rhombohedral ordered Sc2AgIn0.5Al0.5 in R-3m, rhombohedral
functional: HSE12s
density of states within about 0.2 eV of the Fermi energy: 0.450 states/eV per atom

monoclinic NbS4W in P2/m, monoclinic
functional: rev-vdW-DF2
density of states within about 0.2 eV of the Fermi energy: 0.511 states/eV per atom

monoclinic La2P2SSc4 in Cm, monoclinic
functional: BEEF-vdW
density of states within about 0.2 eV of the Fermi energy: 1.014 states/eV per atom

trigonal Co2NbNiSi5 in P3m1, trigonal, +1.5% [1-100] uniaxial strain
functional: DFT (LDA)
density of states within about 0.2 eV of the Fermi energy: 0.239 states/eV per atom

orthorhombic NiPtRu2Si4 in Amm2, orthorhombic
functional: DFT-r2SCAN
density of states within about 0.2 eV of the Fermi energy: 0.462 states/eV per atom

orthorhombic Cd2LaRh in Cmcm, orthorhombic, +2% [010] uniaxial strain
functional: TM
density of states within about 0.2 eV of the Fermi energy: 0.575 states/eV per atom

TaMo2Se2Te4 in P3m1
functional: BEEF-vdW
density of states within about 0.2 eV of the Fermi energy: 0.489 states/eV per atom

LaOs2Ge2 in I4/mmm
functional: DFT (LDA)
density of states within about 0.2 eV of the Fermi energy: 0.520 states/eV per atom